First-principles data

clean β-Ga2O3(010) slab, surface Ga atom (bonded to 3 O, and to Cl of the adsorbate; 0.1 Å above the adsorbate-free surface's top heavy atom; Ga-O 1.81 to 1.91 Å, Ga-adsorbate Cl 2.22 Å) beside reacted ZrCl4 (split into Cl3Zr (on Ga and O) and Cl (on Ga)), areal coverage of 0.73 per square nanometer | HSE06 ΔSCF on r2SCAN+rVV10 geometries (remark: its lab check passed, but had no case like this; the surface is metastable, as it has a lower form; other products may be lower) | Ga 2p3/2 binding energy shift relative to the substrate peak: 0.67 eV
hydroxylated anatase TiO2(001), with 4.7 terminal OH per nm², Ga atom (bonded to 3 C, and to O of the surface) of intact adsorbed GaMe3, coverage 0.78 per nm² | HSE06 ΔSCF on r2SCAN+rVV10 geometries (remark: not checked against measurements; the real surface's full reconstruction is left out) | Ga 2p3/2 XPS chemical shift vs. Ga bonded to 3 C in gas-phase TMGa: -1.62 eV
pristine GaAs (110) facet, surface Ga atom (bonded to 3 As, and to Cl of the adsorbate; 0.5 Å below the adsorbate-free surface's top heavy atom) beside intact adsorbed ZrCl4, areal coverage of 0.74 per square nanometer | HSE06 ΔSCF on r2SCAN+rVV10 geometries (remark: its lab check passed, but had no case like this) | Ga 2p3/2 binding energy shift relative to the substrate peak: 0.22 eV
Ge(100)-(2×1), with one H on each dimer atom, Ga atom (in C2H6Ga; bonded to 2 C, and to Ge of the surface) of reacted GaMe3 (split into C2H6Ga (on Ge) and CH3 (on Ge)), coverage 0.78 per nm² | r2SCAN ΔSCF on r2SCAN+rVV10 geometries (remark: not checked against measurements; other products may be lower) | Ga 2p3/2 XPS chemical shift vs. Ga bonded to 3 C in gas-phase TMGa: -1.23 eV | initial-state contribution to the Ga 2p3/2 core-level binding-energy shift relative to Ga bonded to 3 C in gaseous GaMe3: 0.96 eV | screening part of the Ga 2p3/2 shift with respect to Ga bonded to 3 C in gaseous trimethylgallium: -2.19 eV
a-InGaZnO4 (6.9 OH/nm²), surface Ga atom (bonded to 3 O, and to N of the adsorbate; 1.4 Å below the adsorbate-free surface's top heavy atom) beside the adsorbed product of the step O-H* + O-Hf(NEtMe)3* → (O)2Hf(NEtMe)2* + HNEtMe (earlier: Hf(NEtMe)4 binds at O-H and loses NEtMe as HNEtMe), areal coverage of 0.86 per square nanometer | HSE06 ΔSCF on r2SCAN+rVV10 geometries (remark: its lab check passed, but had no case like this; one small patch, and a learned potential made the glass; the surface is metastable, as it has a lower form; the product may have lower forms) | Ga 2p3/2 binding energy shift relative to the substrate peak: 1.02 eV
pristine GaN (10-10) facet, surface Ga atom (bonded to 3 N, and to F of the adsorbate; 0.1 Å below the adsorbate-free surface's top heavy atom; one of 2 alike) beside the adsorbed product of the step WF6 → WF5* + F*, areal coverage of 1.01 per square nanometer | r2SCAN ΔSCF on r2SCAN+rVV10 geometries (remark: its lab check passed, but had no case like this; the product may have lower forms) | Ga 2p3/2 binding energy shift relative to the substrate peak: 0.51 eV | initial-state Ga 2p3/2 chemical shift referenced to the substrate signal: 0.25 eV | final-state term of ΔEB(Ga 2p3/2) relative to the substrate peak: 0.26 eV
clean β-Si3N4(0001) slab, Ga atom (bonded to 2 C, and to N of the surface) of intact adsorbed GaEt3, areal coverage of 0.67 per square nanometer | PBEsol ΔSCF on r2SCAN+rVV10 geometries (remark: not checked against measurements; the surface is metastable, as it has a lower form; partly dissociated, with a bond stretched by over 18%; at best metastable, as a reacted form is lower) | Ga 2p3/2 core-level binding-energy shift relative to Ga bonded to 3 C in gaseous GaEt3: 0.49 eV
uncovered, distorted (100) face of TaN in its cubic phase, Ga atom (bonded to 3 C, and to N of the surface) of intact adsorbed GaMe3, areal coverage of 0.65 per square nanometer | r2SCAN ΔSCF on r2SCAN+rVV10 geometries (remark: not checked against measurements; the thin slab distorts; the surface is metastable, as it has a lower form; the slab is probably too thin, so it may be 0.4 eV off) | work-function-corrected Ga 2p3/2 core-level shift relative to Ga bonded to 3 C in gaseous GaMe3 (adsorbate-free surface Φ added): -2.17 eV | initial-state part of the Ga 2p3/2 shift (relative to Ga bonded to 3 C in gaseous GaMe3, after adding the adsorbate-free surface's work function): 0.22 eV | final-state (screening) part of the Ga 2p3/2 shift (relative to Ga bonded to 3 C in gaseous GaMe3, after adding the adsorbate-free surface's work function): -2.39 eV
bare In0.5Ga0.5As(110), surface Ga atom (bonded to 3 As, and to N of the adsorbate; 0.5 Å below the adsorbate-free surface's top heavy atom) beside intact adsorbed pyridine, coverage 0.69 per nm² | r2SCAN ΔSCF on r2SCAN+rVV10 geometries (remark: its lab check passed, but had no case like this; the alloy is an ordered stand-in) | Ga 2p3/2 binding energy shift relative to the substrate peak: 0.04 eV | initial-state Ga 2p3/2 chemical shift referenced to the substrate signal: -0.22 eV | final-state term of ΔEB(Ga 2p3/2) relative to the substrate peak: 0.26 eV
Br-terminated Si(100)-(2×1) (one Br per dimer atom), Ga atom (in C2H6Ga; bonded to 2 C, and to Br of the surface) of reacted GaMe3 (split into C2H6BrGa (with Br from the slab, with no bond to the surface) and CH3 (on Si)), areal coverage of 0.85 per square nanometer | HSE06 ΔSCF on r2SCAN+rVV10 geometries (remark: not checked against measurements; other products may be lower) | Ga 2p3/2 XPS chemical shift vs. Ga bonded to 3 C in gas-phase TMGa: -0.10 eV
hydroxyl-covered wurtzite-type ZnO(0001) bearing 5.6 bridge-bonded OH groups per square nanometer, Ga atom (in C4H10Ga; bonded to 2 C, and to 2 O of the surface) of reacted GaEt3 (split into C4H10Ga (on O) and C2H5 (on Zn)), areal coverage of 0.92 per square nanometer | HSE06 ΔSCF on r2SCAN+rVV10 geometries (remark: not checked against measurements; the slab has an unscreened polarization field; other products may be lower) | Ga 2p3/2 core-level binding-energy shift relative to Ga bonded to 3 C in gaseous GaEt3: -2.99 eV